1. Sn(NMe2)4 adsorbed on bare rutile TiO2(110), not dissociated, surface concentration 0.87E14 cm-2: HSE06-D3//r2SCAN+rVV10 (remark: not checked against measurements; depends on the slab's thickness; at best metastable, as a reacted form is lower in r2SCAN+rVV10) ΔE$_{ads}$ (negative means binding) -2.26 eV
2. Cu(hfac)(vtms) adsorbed on Al-terminated θ-CuAl2(001) precovered with 13.7 H per nm², 1.83 nm² cell, hfac: hexafluoroacetylacetonate, vtms: vinyltrimethylsilane, SiC5H12: optB88-vdW//rev-vdW-DF2 (remark: the same calculation in rev-vdW-DF2 missed its lab check on clean surfaces; the surface itself rearranges; the layer rearranges into a higher form than its reference, and a lower one may exist; it may split as it lands; may include a further rebuilding of the surface) binding energy to the surface (negative if bound) -3.14 eV
3. Si$_2$Cl$_6$ adsorbed on the clean m-HfO$_2$(001) surface, not dissociated, surface concentration 0.95E14 cm-2: RPBE-D3//r2SCAN+rVV10 (remark: not checked against measurements; the surface is metastable, as it has a lower form; at best metastable, as a reacted form is lower in r2SCAN+rVV10) ΔE$_{ads}$ (negative means binding) -1.74 eV
4. Ni(dmap)2 adsorbed on Ni/Si-terminated NiSi(111) precovered with 13.0 Si per nm², 1.54 nm² cell, dmap: 1-dimethylamino-2-propoxide: r2SCAN+rVV10//rev-vdW-DF2 (remark: the same calculation in rev-vdW-DF2 missed its lab check on clean surfaces; the search may have missed a lower arrangement of the layer) binding energy to the surface (negative if bound) -1.89 eV
5. BCl$_3$ on freestanding 1L-MoSe$_2$, not dissociated, surface concentration 0.66E14 cm-2: RPBE-D3//r2SCAN+rVV10 (remark: not checked against measurements) ΔE$_{ads}$ (negative means binding) -0.40 eV
6. NH$_3$/Rh(211) with 1.7 acac nm⁻² preadsorbed, 1.78 nm² cell, acac: acetylacetonate: r2SCAN+rVV10//rev-vdW-DF2 (remark: the same calculation in rev-vdW-DF2 missed its lab check on clean surfaces; the slab's lower magnetic state isn't used) binding energy to the surface (negative if bound) -1.49 eV
7. atomic I adsorbed on Co/Si-terminated CoSi(100) precovered with 1.9 (Cp) per nm², 1.56 nm² cell: RPBE//rev-vdW-DF2 (remark: the same calculation in rev-vdW-DF2 missed its lab check on clean surfaces) binding energy to the surface (negative if bound) -2.23 eV
8. Si$_2$Cl$_6$ on clean Ni(111), not dissociated, surface concentration 1.20E14 cm-2: rev-vdW-DF2 (remark: the same calculation in r2SCAN+rVV10 missed its lab check; at best metastable, as a reacted form is lower in r2SCAN+rVV10) ΔE$_{ads}$ (negative means binding) -0.60 eV
9. CO/diamond(111) with 1 ML of H atop the surface C atoms, not dissociated, surface concentration 1.14E14 cm-2: r2SCAN+rVV10 (remark: not checked against measurements) ΔE$_{ads}$ (negative means binding) -0.10 eV
10. HCl on Ni-terminated δ-Ni$_2$Si(100) (b < a < c setting) with 3.8 SiCl nm⁻² preadsorbed, A = 1.05 nm²: optB88-vdW//rev-vdW-DF2 (remark: the same calculation in rev-vdW-DF2 missed its lab check on clean surfaces) binding energy to the surface (negative if bound) -0.73 eV
11. AlClI2 adsorbed on Al-terminated NiAl(100): optB88-vdW//rev-vdW-DF2 (remark: the same calculation in rev-vdW-DF2 missed its lab check; some starts fell apart, so it may be short-lived) binding energy to the surface (negative if bound) -3.11 eV, formation energy relative to Al(s), HCl(g), HI(g) and H$_2$(g) -6.16 eV
12. Ir(CH$_2$CHCH$_2$)(CO)$_3$ on CH$_2$CHCH$_2$-precovered Ir(211) (2.2 CH$_2$CHCH$_2$/nm²), A = 1.82 nm²: r2SCAN+rVV10//rev-vdW-DF2 (remark: the same calculation in rev-vdW-DF2 missed its lab check on clean surfaces; it may split as it lands) binding energy to the surface (negative if bound) -3.95 eV
13. CH$_3$NCH$_2$ adsorbate on Si-terminated Mo$_3$Si(110) bearing 8.9 C atoms nm⁻², A = 1.35 nm²: rev-vdW-DF2 (remark: this method missed its lab check on clean surfaces; the surface itself rearranges; may include a further rebuilding of the surface) binding energy to the surface (negative if bound) -1.46 eV, change in adsorption energy relative to the clean surface (positive = weaker binding) 0.22 eV
14. Ru(Me-amd)2(CO)2 adsorbed on Ru(0001) precovered with 1.9 Me-amd per nm², 1.59 nm² cell, Me-amd: N,N'-dimethylacetamidinate: r2SCAN+rVV10//rev-vdW-DF2 (remark: the same calculation in rev-vdW-DF2 missed its lab check on clean surfaces) binding energy to the surface (negative if bound) -4.24 eV, change in adsorption energy relative to the clean surface (positive = weaker binding) 1.29 eV
15. SiH$_2$Cl$_2$ on amorphous Ta$_2$O$_5$ with 4.7 OH/nm², not dissociated, surface concentration 0.79E14 cm-2: rev-vdW-DF2//r2SCAN+rVV10 (remark: not checked against measurements; one small patch, and a learned potential made the glass; the surface is metastable, as it has a lower form; at best metastable, as a reacted form is lower in r2SCAN+rVV10) ΔE$_{ads}$ (negative means binding) -0.80 eV
16. H$_2$ adsorbate on Al-terminated Al$_3$Ta(110) bearing 21.5 H atoms nm⁻², A = 1.4 nm²: rev-vdW-DF2 (remark: this method missed its lab check on clean surfaces; the layer is metastable) binding energy to the surface (negative if bound) -0.09 eV, change in adsorption energy relative to the clean surface (positive = weaker binding) -0.03 eV